Calculated properties

tetragonal Ba3NiN2O (P4/mmm, no. 123) was studied in HSE06, where its net magnetization equals 0.3 μ_B/atom.
Within LDA, cubic Sc3GeN (Pm-3m, no. 221) (under an applied pressure of 12 GPa) is found to have a near-Fermi-level density of states (DOS, window half-width ≈ 0.2 eV) of 0.495 states/eV per atom.
Na2HfF6 (Immm) was studied in r2SCAN, where its E_form equals -3.6 eV atom⁻¹.
orthorhombic TiPtAu7 (Imm2, no. 44) was studied in SevenNet-0 (machine-learned potential) (remark: doubtful: it relaxed to a cell whose proportions differ from the given one's by over 8%), where its E_form equals -0.2 eV atom⁻¹.
Ba3Bi2 (R-3c) was studied in r2SCAN, where its volume equals 54 A^3/atom.
Within HSE06, orthorhombic MoOs3 (Pmmn, no. 59) (+1.5% equibiaxial strain in (100), other strain components zero) is found to have a near-Fermi-level density of states (DOS, window half-width ≈ 0.2 eV) of 0.633 states/eV per atom, an E(ε) − E(0) of 18.14 meV per atom and an avg. in-plane stress (+ = tension) of 13.15 GPa.
Within HSE06, BaZrPbO5 (C2/c) is found to have a theoretical band gap of 2.8 eV.
cubic IrSb (Fm-3m, no. 225) was studied in TM, where its E_form equals 0.2 eV atom⁻¹.
NaRuO3 (P21/m) was studied in PBEsol, where its near-Fermi-level density of states (DOS, window half-width ≈ 0.2 eV) equals 0.545 states/eV per atom and its maximum spin magnetic moment on a single atom equals 0.538 μ_B.
Within BEEF-vdW, monoclinic Sr2RuFeO6 (C2/m, no. 12) (-1% strain applied along the [100] axis) is found to have a theoretical band gap of 0.0 eV.
Within HSE06, hexagonal PbCN2 (P63/mmc, no. 194) is found to have a theoretical minimum direct band gap of 2.997 eV.
Within r²SCAN0, trigonal W2SSeTe2 (P3m1, no. 156) is found to have a theoretical band gap of 1.6 eV.